{"compound": "(10-10) face of AlN whose topmost Al atoms each carry one NH2 and whose topmost N atoms each carry one H", "system": "band of the antisymmetric N-H stretch of NH2 bonded to Al and Hf (one mode per cell) at the reacting site after the step N-H* + HfCl4 → N-HfCl3* + HCl, 0.9 nm² per periodic cell", "method": "rev-vdW-DF2", "remark": "the product may have lower forms", "harmonic frequency [cm⁻¹]": 3372}
{"compound": "beta-Si3N4", "space_group": "P63/m", "system": "C on Si's site next to C on Si's site, charge -2, Cs symmetry, local vibrational mode: the 2nd highest of 3 found about its light atoms, in a phonon gap", "method": "PBEsol at r²SCAN's lattice", "remark": "its lab check passed, but had no case like this; further local modes may be missing", "harmonic mode frequency ω (84-site supercell, Brillouin zone sampled at one point) [cm⁻¹]": 768}
{"compound": "hydroxylated monoclinic HfO2(-111), with 2.3 terminal OH and 2.3 bridging OH per nm²", "system": "loss peak (mostly the O-H stretch of OH bonded to Hf) in the infrared difference spectrum (after less before, reacting groups only, field normal to the surface, 20 cm-1 line width) of the step OH* + EtSH → SEt* + H2O, 1.3 nm² cell", "method": "r²SCAN+rVV10", "remark": "such values missed their lab check in r2SCAN+rVV10; the product may have lower forms", "harmonic frequency [cm⁻¹]": 3809}
{"compound": "silicon (100)-(2×1) surface with one OH group and one hydrogen atom per dimer and the groups lined up on one side of the row", "system": "band of the Si-O stretch of O bonded to Mo and Si (mixed with the Mo-O stretch of O bonded to Mo and Si; bend of OH bonded to Si; one mode per cell) at the reacting site after the step O-H* + MoO2Cl2 → O-MoO2Cl* + HCl, 1.2 nm² per periodic cell", "method": "r²SCAN+rVV10", "remark": "the product may have lower forms", "harmonic frequency [cm⁻¹]": 863, "ω_harm (D in place of H) [cm⁻¹]": 869}
{"compound": "germanium (100)-(2×1) surface with one OH group and one hydrogen atom per dimer and the groups lined up on one side of the row", "system": "band of the umbrella of CH3 bonded to Si (3 modes per cell) at the reacting site after the step O-H* + SiMe3(NMe2) → O-SiMe3* + HNMe2, 1.3 nm² per periodic cell", "method": "DFT-PBEsol", "remark": "the product may have lower forms", "intensity-weighted average harmonic wavenumber [cm⁻¹]": 1210}
{"compound": "alpha-Al2O3", "system": "Hf(Al)-O(i) pair, charge +1, C1 symmetry, local vibrational mode: the highest of 2, mainly a stretch of O-O", "method": "DFT-r2SCAN", "remark": "its lab check passed, but had no case like this", "harmonic vibrational frequency [cm⁻¹]": 1089, "harmonic vibrational frequency with ¹⁸O substituted for ¹⁶O at the defect O atom [cm⁻¹]": 1056, "harmonic LVM frequency (¹⁸O instead of ¹⁶O on one atom 1.42 Å away from the defect oxygen) [cm⁻¹]": 1066}
{"compound": "OH-terminated wurtzite ZnO(0001) (5.6 bridging OH nm⁻²)", "system": "loss peak (mostly the O-H stretch of OH bonded to three Zn) in the infrared difference spectrum (after less before, reacting groups only, field normal to the surface, 20 cm-1 line width) of the step O-H* + MoO2Cl2 → O-MoO2Cl* + HCl, 1.1 nm² per periodic cell", "method": "r²SCAN+rVV10", "remark": "such values missed their lab check in r2SCAN+rVV10; the slab has an unscreened polarization field; the product may have lower forms", "harmonic frequency [cm⁻¹]": 3804}
{"compound": "α-cristobalite SiO2(101) with 4.9 single silanols per nm²", "system": "band of the Hf-N stretch of NH bonded to Hf and N (mixed with the skeletal bend at NH bonded to Hf and N; one mode per cell) at the reacting site after the step O-HfCl3* + N2H4 → O-HfCl2(NHNH2)* + HCl (earlier: HfCl4 binds at O-H and loses Cl as HCl), 1.6 nm² cell", "method": "DFT-PBEsol", "remark": "such values missed their lab check in r2SCAN+rVV10; the product may have lower forms", "harmonic frequency [cm⁻¹]": 539}
{"compound": "uncovered (0001) face of ruthenium", "system": "band of the C-H stretch of CH3 bonded to three Ru (one mode per cell) at the reacting site before the step Me* + H* → CH4 (earlier: CH4 dissociates at a bond to H), 1.0 nm² per periodic cell", "method": "DFT-PBEsol", "remark": "such values missed their lab check in r2SCAN+rVV10", "harmonic frequency [cm⁻¹]": 2848}
{"compound": "wurtzite GaN", "space_group": "P63mc", "system": "interstitial F, charge -1, C3v symmetry, local vibrational mode: the 3rd highest of 4 found about its light atoms, 2-fold degenerate, in a phonon gap", "method": "RPBE at r²SCAN's lattice", "remark": "its lab check passed, but had no case like this; further local modes may be missing", "harmonic vibrational frequency [cm⁻¹]": 398}
{"compound": "gaseous SnFBr⁺", "system": "doublet, cation of: bromofluorotin", "method": "ωB97X-D3(BJ)", "mode 1 harmonic frequency (3 modes sorted low to high) [cm⁻¹]": 109, "mode 2 harmonic frequency (3 modes sorted low to high) [cm⁻¹]": 250, "mode 3 harmonic frequency (3 modes sorted low to high) [cm⁻¹]": 679}
{"compound": "4H-SiC", "space_group": "P63mc", "system": "Cl on C's site next to interstitial O, 4H polytype, charge -1, Cs symmetry, local vibrational mode: the only one found about its light atoms", "method": "PBEsol at r²SCAN's lattice", "remark": "further local modes may be missing", "harmonic vibrational frequency [cm⁻¹]": 1016}
{"compound": "bixbyite In2O3", "system": "C(O)-H(i) pair, charge +1, C1 symmetry, local vibrational mode: the 3rd highest of 6, a bend or wag of H across its bond to C", "method": "RPBE at r²SCAN's lattice", "harmonic vibrational frequency [cm⁻¹]": 917}
{"compound": "gaseous RuO2F", "system": "name: fluorodioxoruthenium", "method": "ωB97X-D3(BJ)", "mode 1 harmonic frequency (6 modes sorted low to high) [cm⁻¹]": 145, "mode 2 harmonic frequency (6 modes sorted low to high) [cm⁻¹]": 179, "mode 3 harmonic frequency (6 modes sorted low to high) [cm⁻¹]": 321, "mode 4 harmonic frequency (6 modes sorted low to high) [cm⁻¹]": 673, "mode 5 harmonic frequency (6 modes sorted low to high) [cm⁻¹]": 986, "mode 6 harmonic frequency (6 modes sorted low to high) [cm⁻¹]": 1094}